[HISS] +2 charge state of the peroxide created when holes self-trap in an amorphous InGaZnO4 model cooled at 270 K/ps, on atoms within a few Å of an O site at the top of the valence band, originally bonded to Ga at 1.86 Å, Zn at 1.93 Å, In at 2.09 Å (remark: a learned potential made the glass; not checked against measurements, and a related check on crystals missed; one site in one model): trap depth E_c − E_t (2+/0) = 2.29 eV, trap level E_t − E_v (2+/0) = 1.27 eV
[HISS] N occupying the oxygen site in amorphous 2:3:1 In-Ga-Zn oxide, at an O site originally bonded to Ga at 1.86 Å, Ga at 2.06 Å, In at 2.20 Å, In at 2.23 Å (remark: a learned potential made the glass; not checked against measurements, and a related check on crystals missed; a single hole may be bound too weakly; one site in one model): trap depth E_c − E_t (+/0) = 1.55 eV, trap depth E_c − E_t (0/−) = 1.74 eV, trap level E_t − E_v (+/0) = 2.23 eV, trap level E_t − E_v (0/−) = 2.04 eV